Calculated properties

When gaseous GeF3I⁻ (doublet, anion of: trifluoroiodogermane) is calculated with ωB97X-D3(BJ), the shortest Ge-F distance (center to ligand) is 1.771 Å, the longest Ge-F distance (center to ligand) is 1.800 Å, the Ge-I distance is 2.845 Å, the smallest F-Ge-F angle is 98 degrees, the largest F-Ge-F angle is 99 degrees and the smallest F-Ge-I angle is 101 degrees.
When gaseous GeF4(NMe3)⁻ (doublet, anion of: tetrafluoro(trimethylamine)germanium) is calculated with ωB97X-D3(BJ), the shortest Ge-F distance (center to ligand) is 1.785 Å, the longest Ge-F distance (center to ligand) is 1.865 Å, the Ge-N distance is 2.627 Å, the smallest F-Ge-F angle is 93 degrees, the largest F-Ge-F angle is 166 degrees and the smallest F-Ge-N angle is 79 degrees.